Computed values

compound  system  functional  remark  result
Si32P4O74 model of phosphosilicate glass with one phosphorus atom per eight silicon atoms  reaction P-O + HCl → P-Cl + H-O of one molecule with one P-O bond, at one 1.57 Å bond picked as typical, with the attacked P bonded to 4 O, and the leaving O to 1 P and 1 Si at an angle of 134° to the bond, with the molecule beside it, before it reacts  r²SCAN+rVV10  the glass is a bond-switching model  interatomic distance from the attacked P center to the leaving-group O 1.57 angstrom; distance of the molecule's chlorine atom from the attacked phosphorus atom 4.94 angstrom; Cl(molecule)–H(transferred) distance 1.30 angstrom; r(leaving O···transferred H) 4.01 angstrom
borophosphosilicate glass (BPSG) with 3 B and 2 P atoms per 14 Si atoms (Si28B6P4O75 cell)  reaction P-O + NH3 → P-NH2 + H-O of one molecule with one P-O bond, at one 1.58 Å bond picked for a low transition state and for a low product, with the attacked P bonded to 4 O, and the leaving O to 1 P and 1 Si at an angle of 122° to the bond, in the product  r²SCAN+rVV10  the glass is a bond-switching model; other bonds change too  interatomic distance from the attacked P center to the leaving-group O 3.06 angstrom; distance of the molecule's nitrogen atom from the attacked phosphorus atom 1.61 angstrom; N(molecule)–H(transferred) distance 3.79 angstrom; r(leaving O···transferred H) 0.98 angstrom